Task: estimate the hybrid DFT (HSE06) result for wurtzite GaN with Be on 8.33% of the cation sites and Si on 8.33% of the cation sites (stress-free, one quasi-random Ga40Be4Si4N48 cell) (remark: the same calculation in r2SCAN+rVV10 missed its lab check).
Answer: optical permittivity perpendicular to c 4.97 and optical permittivity along c 5.13

Task: estimate the r2SCAN+rVV10 result for wz-GaN with a cation-site Yb concentration of 8.33% (stress-free, one quasi-random Ga44Yb4N48 cell) (remark: this method missed its lab check).
Answer: optical permittivity perpendicular to c 5.53 and optical permittivity along c 5.69

Q: What does DFT (LDA) give for Ga0.75Sc0.25N in the wurtzite structure with 4.17% of its cations and 4.17% of its nitrogen atoms removed to form compensating vacancies (stress-free, one quasi-random Ga34Sc12N46 cell) (remark: the same calculation in r2SCAN+rVV10 missed its lab check)?
A: The optical permittivity perpendicular to c is 6.26 and the optical permittivity along c is 6.31.

Task: estimate the DFT (LDA) result for (Ca, Ti)-codoped w-GaN with Ca on 8.33% and Ti on 8.33% of cation sites ((0001) film at +2% biaxial strain, one quasi-random Ga40Ca4Ti4N48 cell) (remark: the same calculation in r2SCAN+rVV10 missed its lab check).
Answer: optical permittivity perpendicular to c 6.31 and optical permittivity along c 6.48

Q: What does DFT-PBEsol give for (Mg, Zr)-codoped w-AlN with Mg on 16.7% and Zr on 16.7% of cation sites ((0001) film at -1% biaxial strain, one quasi-random Al32Mg8Zr8N48 cell) (remark: the same calculation in r2SCAN+rVV10 missed its lab check)?
A: The optical permittivity perpendicular to c is 5.39 and the optical permittivity along c is 5.65.

Task: estimate the DFT (r2SCAN) result for wz-AlN with a cation-site Gd concentration of 16.7% ((0001) film at -2% biaxial strain, one quasi-random Al40Gd8N48 cell) (remark: the same calculation in r2SCAN+rVV10 missed its lab check).
Answer: optical permittivity perpendicular to c 4.81 and optical permittivity along c 4.97

Task: estimate the r2SCAN+rVV10 result for wurtzite-type Al0.75Sc0.25N containing Ti at 18.8% of cation sites and charge-balancing cation vacancies at 6.25% of cation sites (stress-free, one quasi-random Al24Sc12Ti9N48 cell) (remark: this method missed its lab check).
Answer: optical permittivity perpendicular to c 5.73 and optical permittivity along c 6.14

Q: What does hybrid DFT (HSE06) give for (Mg, Hf)-codoped w-GaN with Mg on 8.33% and Hf on 8.33% of cation sites (stress-free, one quasi-random Ga40Mg4Hf4N48 cell) (remark: the same calculation in r2SCAN+rVV10 missed its lab check)?
A: The optical permittivity perpendicular to c is 5.18 and the optical permittivity along c is 5.35.

Q: What does DFT (LDA) give for hexagonal wurtzite ZnO ((0001) film at +3% biaxial strain) (remark: the same calculation in r2SCAN+rVV10 missed its lab check)?
A: The optical permittivity perpendicular to c is 5.14 and the optical permittivity along c is 5.05.

Task: estimate the DFT (r2SCAN) result for (Zn, Hf)-codoped w-AlN with Zn on 8.33% and Hf on 8.33% of cation sites ((0001) film at -1% biaxial strain, one quasi-random Al40Zn4Hf4N48 cell) (remark: the same calculation in r2SCAN+rVV10 missed its lab check).
Answer: optical permittivity perpendicular to c 4.58 and optical permittivity along c 4.87

Task: estimate the DFT-PBEsol result for wz-ZnO with a cation-site Mg concentration of 33.3% ((0001) film at -2% biaxial strain, one quasi-random Zn32Mg16O48 cell) (remark: the same calculation in r2SCAN+rVV10 missed its lab check).
Answer: optical permittivity perpendicular to c 4.07 and optical permittivity along c 4.21

Q: What does DFT (LDA) give for wurtzite Al0.67Sc0.33N with Ga on 8.33% of the cation sites ((0001) film at +1% biaxial strain, one quasi-random Al28Sc16Ga4N48 cell) (remark: the same calculation in r2SCAN+rVV10 missed its lab check)?
A: The optical permittivity perpendicular to c is 5.48 and the optical permittivity along c is 5.81.

Q: What does r2SCAN+rVV10 give for wz-GaN with a cation-site Sb concentration of 4.17% (stress-free, one quasi-random Ga46Sb2N48 cell) (remark: this method missed its lab check)?
A: The optical permittivity perpendicular to c is 5.78 and the optical permittivity along c is 5.97.

Q: What does DFT-PBEsol give for wurtzite-type Al0.75Sc0.25N containing Zr at 6.25% of cation sites and charge-balancing cation vacancies at 2.08% of cation sites (stress-free, one quasi-random Al32Sc12Zr3N48 cell) (remark: the same calculation in r2SCAN+rVV10 missed its lab check)?
A: The optical permittivity perpendicular to c is 5.49 and the optical permittivity along c is 5.86.

Q: What does DFT (LDA) give for wurtzite AlN with La on 33.3% of the cation sites ((0001) film at -2% biaxial strain, one quasi-random Al32La16N48 cell) (remark: the same calculation in r2SCAN+rVV10 missed its lab check)?
A: The optical permittivity perpendicular to c is 6.71 and the optical permittivity along c is 6.71.

Q: What does r2SCAN+rVV10 give for wz-GaN with a cation-site Sc concentration of 50% ((0001) film at 0% biaxial strain, one quasi-random Ga24Sc24N48 cell) (remark: this method missed its lab check)?
A: The optical permittivity perpendicular to c is 5.89 and the optical permittivity along c is 6.13.

Task: estimate the DFT (r2SCAN) result for wz-GaN with a cation-site In concentration of 16.7% ((0001) film at +1% biaxial strain, one quasi-random Ga40In8N48 cell) (remark: the same calculation in r2SCAN+rVV10 missed its lab check).
Answer: optical permittivity perpendicular to c 5.82 and optical permittivity along c 5.92

Q: What does hybrid DFT (HSE06) give for (Ca, Si)-codoped w-GaN with Ca on 25% and Si on 25% of cation sites (stress-free, one quasi-random Ga24Ca12Si12N48 cell) (remark: the same calculation in r2SCAN+rVV10 missed its lab check)?
A: The optical permittivity perpendicular to c is 4.91 and the optical permittivity along c is 4.96.

Q: What does DFT (LDA) give for (Zn, Zr)-codoped w-AlN with Zn on 8.33% and Zr on 8.33% of cation sites ((0001) film at +2% biaxial strain, one quasi-random Al40Zn4Zr4N48 cell) (remark: the same calculation in r2SCAN+rVV10 missed its lab check)?
A: The optical permittivity perpendicular to c is 5.08 and the optical permittivity along c is 5.38.

Q: What does DFT (r2SCAN) give for (Mg, Sn)-codoped w-GaN with Mg on 25% and Sn on 25% of cation sites (stress-free, one quasi-random Ga24Mg12Sn12N48 cell) (remark: the same calculation in r2SCAN+rVV10 missed its lab check)?
A: The optical permittivity perpendicular to c is 5.85 and the optical permittivity along c is 6.09.

Task: estimate the DFT-PBEsol result for wz-GaN with a cation-site B concentration of 2.08% (stress-free, one quasi-random Ga47BN48 cell) (remark: the same calculation in r2SCAN+rVV10 missed its lab check).
Answer: optical permittivity perpendicular to c 5.84 and optical permittivity along c 6.02

Task: estimate the DFT-PBEsol result for wz-AlN with a cation-site In concentration of 16.7% ((0001) film at +1% biaxial strain, one quasi-random Al40In8N48 cell) (remark: the same calculation in r2SCAN+rVV10 missed its lab check).
Answer: optical permittivity perpendicular to c 5.03 and optical permittivity along c 5.25

Q: What does DFT-PBEsol give for wz-AlN with a cation-site Y concentration of 16.7% ((0001) film at -2% biaxial strain, one quasi-random Al40Y8N48 cell) (remark: the same calculation in r2SCAN+rVV10 missed its lab check)?
A: The optical permittivity perpendicular to c is 5.13 and the optical permittivity along c is 5.32.

Q: What does r2SCAN+rVV10 give for wurtzite AlN alloyed with Si at 2.08% of the metal sites and C at 2.08% of the non-metal sites (stress-free, one quasi-random Al47SiCN47 cell) (remark: this method missed its lab check)?
A: The optical permittivity perpendicular to c is 4.24 and the optical permittivity along c is 4.43.

Task: estimate the r2SCAN+rVV10 result for (Mg, Ta)-codoped w-AlN with Mg on 16.7% and Ta on 8.33% of cation sites ((0001) film at +3% biaxial strain, one quasi-random Al36Mg8Ta4N48 cell) (remark: this method missed its lab check).
Answer: optical permittivity perpendicular to c 4.64 and optical permittivity along c 4.90

Q: What does r2SCAN+rVV10 give for (Mg, Hf)-codoped w-AlN with Mg on 16.7% and Hf on 16.7% of cation sites ((0001) film at -3% biaxial strain, one quasi-random Al32Mg8Hf8N48 cell) (remark: this method missed its lab check)?
A: The optical permittivity perpendicular to c is 4.77 and the optical permittivity along c is 5.00.

Task: estimate the DFT (LDA) result for wurtzite Ga0.75Sc0.25N with B on 4.17% of the cation sites (stress-free, one quasi-random Ga34Sc12B2N48 cell) (remark: the same calculation in r2SCAN+rVV10 missed its lab check).
Answer: optical permittivity perpendicular to c 6.10 and optical permittivity along c 6.30

Task: estimate the r2SCAN+rVV10 result for wurtzite GaN with B on 8.33% of the cation sites ((0001) film at -3% biaxial strain, one quasi-random Ga44B4N48 cell) (remark: this method missed its lab check).
Answer: optical permittivity perpendicular to c 5.17 and optical permittivity along c 5.63

Q: What does DFT-PBEsol give for (Ca, Zr)-codoped w-AlN with Ca on 8.33% and Zr on 8.33% of cation sites (stress-free, one quasi-random Al40Ca4Zr4N48 cell) (remark: the same calculation in r2SCAN+rVV10 missed its lab check)?
A: The optical permittivity perpendicular to c is 5.11 and the optical permittivity along c is 5.38.

Task: estimate the hybrid DFT (HSE06) result for (Ca, Zr)-codoped w-GaN with Ca on 8.33% and Zr on 8.33% of cation sites (stress-free, one quasi-random Ga40Ca4Zr4N48 cell) (remark: the same calculation in r2SCAN+rVV10 missed its lab check).
Answer: optical permittivity perpendicular to c 5.34 and optical permittivity along c 5.49

Task: estimate the hybrid DFT (HSE06) result for wurtzite GaN with Ge on 12.5% of the cation sites and compensating vacancies on 4.17% of the cation sites (stress-free, one quasi-random Ga40Ge6N48 cell) (remark: the same calculation in r2SCAN+rVV10 missed its lab check).
Answer: optical permittivity perpendicular to c 5.06 and optical permittivity along c 5.19

Task: estimate the DFT (r2SCAN) result for (Li, Hf)-codoped w-AlN with Li on 2.08% and Hf on 4.17% of cation sites (stress-free, one quasi-random Al45Hf2LiN48 cell) (remark: the same calculation in r2SCAN+rVV10 missed its lab check).
Answer: optical permittivity perpendicular to c 4.32 and optical permittivity along c 4.54